Computed values

- amorphous Al<sub>2</sub>O<sub>3</sub> with 7.2 OH/nm², reaction C8H17S* + H2 → OctSH + H* at a full inhibitor layer of 1-octanethiol (bound by OctSH + OH* → C8H17S* + H2O; 4.5 per nm²), 1.11 nm² cell: HSE06-D3(BJ)//r2SCAN+rVV10 (remark: r2SCAN+rVV10 missed its lab check on layers' densities and losses; one patch of a glass that a learned potential made; the slab has a lower form) activation energy from the adsorbed state 1.49 eV, transition-state level, with the zero of energy at the separated reactants 1.43 eV, final-state energy with products adsorbed, relative to reactants at infinite separation 0.75 eV, ΔE<sub>r</sub> for non-interacting reactants going to non-interacting products 1.68 eV, desorption energy of the gaseous by-product 0.94 eV
- methylated amorphous SiO2 (a model of SiOCH), with 2.8 Si-CH3 and 1.4 OH per nm², carrying the product of O-H* + Ru(EtCp)(NC4H4) → O-Ru(EtCp)* + pyrrole, reaction Ru(EtCp)* + H2 → RuH* + EtCpH, 1.45 nm² cell: rev-vdW-DF2//r2SCAN+rVV10 (remark: not checked against measurements; from a constrained structure, not a true saddle; one patch of a glass that a learned potential made; the adsorbed and transition states count from slightly different forms of the surface; the reference surface relaxed to a lower form; the slab may have a lower form) activation energy from the adsorbed state 1.04 eV
- amorphous MoO<sub>3</sub> slab with a surface OH density of 4.1 per nm², modeling the native oxide on molybdenum, reaction Mo(C6H6)2 → C12H11Mo* + H* (by C-H scission, and then H2O leaves to the gas, taking the surface's OH with it), 1.46 nm² cell: rev-vdW-DF2//r2SCAN+rVV10 (remark: r2SCAN+rVV10 missed its lab check on barriers; a higher saddle may lie on the way; a lower path may exist; a structure isn't fully relaxed; its electronic state is in doubt; one patch of a glass that a learned potential made; other bonds change too; the path was followed in a higher electronic state) activation energy from the adsorbed state 1.34 eV, transition-state level, with the zero of energy at the separated reactants -0.71 eV
- Si(100)-(2×1), with one NH2 and one H on each dimer, and every NH2 on the same side of the row, reaction Si-H* + HfCl4 → Si-HfCl3* + HCl, 1.18 nm² cell: ωB97M-V//r2SCAN+rVV10 (remark: r2SCAN+rVV10 missed its lab check on barriers) activation energy from the adsorbed state 2.73 eV, transition-state level, with the zero of energy at the separated reactants 0.67 eV